Simulation summary

At the r2SCAN level, the Heᵢ defect in Zr₃Pt₄ (space group R3̄) (remark: in a cell of 14 atoms) shows an Eb of one added He atom of -2.45 eV and a volume change on inserting one He atom of 7.2 Å³.
At the r2SCAN level, the Heᵢ defect in Ni-stabilized beta''-alumina (Na₂NiAl₁₀O₁₇) shows an Eb of one added He atom of -0.37 eV, a volume change on inserting one He atom of -0.1 Å³ and a change in total magnetization of the cell upon insertion of one He atom of 0.00 μ_B.
According to PBEsol, the Heᵢ defect in La₂CeYTi₂O₁₀ (space group Pm) has an Eb of one added He atom of -0.48 eV, a volume change on inserting one He atom of 3.4 Å³ and a change in total magnetization of the cell upon insertion of one He atom of 0.00 μ_B.
At the r2SCAN level, the Heᵢ defect in Si₅O₄N₄ (space group Pmn2₁) shows an Eb of one added He atom of -0.06 eV, a volume change on inserting one He atom of 0.4 Å³ and a change in total magnetization of the cell upon insertion of one He atom of 0.00 μ_B.
According to r2SCAN, the Heᵢ defect in LaRu₂P₂ (space group I4/mmm) (remark: in a cell of 15 atoms) has an Eb of one added He atom of -1.69 eV and a volume change on inserting one He atom of 9.6 Å³.
According to r2SCAN, interstitial He in Ta3Si2 (space group I-42m) (remark: in a cell of 15 atoms) has an Eb of one added He atom of -1.41 eV and a volume change on inserting one He atom of 2.5 Å³.
At the r2SCAN level, interstitial He in MgHf4Nb6Sn4C8 (space group P2/m) shows an Eb of one added He atom of -0.58 eV, a volume change on inserting one He atom of 4.6 Å³ and a change in total magnetization of the cell upon insertion of one He atom of 0.00 μ_B.
At the r2SCAN level, interstitial He in Ti6Pt7Ge7 (space group R3) shows an Eb of one added He atom of -0.63 eV, a volume change on inserting one He atom of 2.0 Å³ and a change in total magnetization of the cell upon insertion of one He atom of 0.00 μ_B.
According to r2SCAN, the Heᵢ defect in ZnHfN₂ (space group P3m1) has an Eb of one added He atom of -1.66 eV, a volume change on inserting one He atom of 3.4 Å³ and a change in total magnetization of the cell upon insertion of one He atom of 0.00 μ_B.
At the r2SCAN level, interstitial He in In2IrO6 (space group P42/mnm) shows an Eb of one added He atom of -1.17 eV, a volume change on inserting one He atom of 0.7 Å³ and a change in total magnetization of the cell upon insertion of one He atom of 0.00 μ_B.
According to r2SCAN, the Heᵢ defect in NaAlSiO₄ (space group I4̄) (remark: in a cell of 14 atoms, with one Na atom pushed out of its site) has an Eb of one added He atom of -0.21 eV and a volume change on inserting one He atom of 5.0 Å³.
According to r2SCAN, interstitial He in AlVO4 (space group P3121) has an Eb of one added He atom of -0.25 eV, a volume change on inserting one He atom of 19.8 Å³ and a change in total magnetization of the cell upon insertion of one He atom of 0.00 μ_B.
According to r2SCAN, the Heᵢ defect in Zr₆AlC₄ (space group Cmcm) (remark: in a cell of 44 atoms) has an Eb of one added He atom of -2.08 eV and a volume change on inserting one He atom of 2.9 Å³.
According to r2SCAN, interstitial He in NaWO3 (space group Pnma) (remark: in a cell of 20 atoms) has an Eb of one added He atom of -1.16 eV and a volume change on inserting one He atom of 3.1 Å³.
At the r2SCAN level, the Heᵢ defect in ramsdellite TiO₂ (space group Pnma) shows an Eb of one added He atom of -0.97 eV, a volume change on inserting one He atom of 7.4 Å³ and a change in total magnetization of the cell upon insertion of one He atom of 0.00 μ_B.
According to r2SCAN, the Heᵢ defect in CaLu₂Rh₂GeSi₂ (space group Cmc2₁) has an Eb of one added He atom of -1.17 eV, a volume change on inserting one He atom of 3.8 Å³ and a change in total magnetization of the cell upon insertion of one He atom of 0.00 μ_B.